We ran DFT-r2SCAN on Ta₂V₃C₄ in No. 12 and found that its volume is 11 Å³/atom.